{"compound": "N_O in amorphous In-Ga-Zn-O (In:Ga:Zn = 3:1:1)", "system": "at an O site originally bonded to In at 2.03 Å, In at 2.06 Å, In at 2.09 Å", "method": "r2SCAN", "remark": "a learned potential made the glass; not checked against measurements, and a related check on crystals missed; a single hole may be bound too weakly; one site in one model", "effective U of the defect [eV]": 0.18}
{"compound": "an O vacancy near the interface of Al2O3 on Al0.25Ga0.75N(0001)", "system": "1.1 Å into the amorphous Al2O3 from interface 2, the N face, (000-1), of Al0.25Ga0.75N against Al2O3, at a site bonded to 3 Al", "method": "TASK", "remark": "one site in one model; the defect moves or rebonds away from this site; not converged with the cell's size; the same calculation in HSE06 missed its lab check", "U_eff = E(q+1) + E(q−1) − 2E(q) at q = -1 [eV]": 0.42}